Formula, Symmetry, Case, Theory, Remark, E_surf [J/m2]
GaNb4Te4Se4, R3m, (11-20) surface, r²SCAN+rVV10, -, 0.68
YAlCO, P6_3mc, (20-21) surface, r2SCAN, may be polar, 1.72
chalcopyrite CdSnP2, I-42d, (110) surface, r2SCAN, -, 0.70
vanadium phosphide V3P, P4_2/n, (210) surface, r2SCAN, -, 2.54
wurtsalt ZnZrN2, P3m1, (10-11) surface, r2SCAN, may be polar, 1.62
tetragonal perovskite PbVO3, -, (110) surface, r2SCAN, -, 0.74
potassium gold germanide K3AuGe4, Pmmn, (110) surface, r2SCAN, -, 0.27
Zr2Si, I4/mcm, (332) surface, r2SCAN, -, 2.14
Sc3ZnGa2 intermetallic, P-3m1, (01-12) surface, r2SCAN, -, 1.46
corundum-type In2O3, R-3c, (10-14) surface, r2SCAN, -, 1.51
Pb3GeO5, P2_1, (100) surface, r2SCAN, -, 0.41
Li2MgSi, P-43m, (111) surface, r2SCAN, may be polar, 0.76
Na8As2Se, C2/m, (100) surface, r²SCAN+rVV10, -, 0.42
Sc3Co8Sn, P3m1, (10-10) surface, r2SCAN, -, 1.79
BaSrSiO4, P2_1/m, (102) surface, r²SCAN+rVV10, -, 0.80
BaZn(CO3)F2, P6_3/m, (11-24) surface, r2SCAN, -, 0.61
MgCoGa intermetallic, Cmcm, (010) surface, r2SCAN, -, 1.42
Ti5Co, Cmcm, "(101) surface, no spin", r2SCAN, -, 1.91
ZnGeAsP, I2_12_12_1, (100) surface, r2SCAN, -, 0.87
PdAu3 intermetallic, I4/mmm, (112) surface, r2SCAN, -, 1.06
L10 CoNi, -, (100) surface, r2SCAN, -, 2.66
MgNi2-type NbZn2, -, (11-24) surface, r2SCAN, -, 2.10
rubidium strontium chloride RbSrCl3, R-3, (01-12) surface, r²SCAN+rVV10, -, 0.26
ZrMo2 Laves phase, -, (110) surface, r2SCAN, -, 2.80
palladium phosphide Pd5P, C2/m, (111) surface, r2SCAN, -, 1.43
TiPdGe, P-62m, (10-11) surface, r2SCAN, -, 1.70
Fe3Zn5 intermetallic, Cmmm, (100) surface, r2SCAN, -, 1.70
calcium neodymium iron oxide Ca2NdFeO6, Pc, (111) surface, r2SCAN, may be polar, 1.09
Mn2Pd3 intermetallic, Cmcm, (001) surface, r2SCAN, -, 1.71
Hf4CuSi4, C2/m, (001) surface, r2SCAN, -, 2.00
Bi2Ru2O7, Fd-3m, (111) surface, r2SCAN, -, 0.93
Ti8AlC4, I4/m, (210) surface, r2SCAN, -, 2.36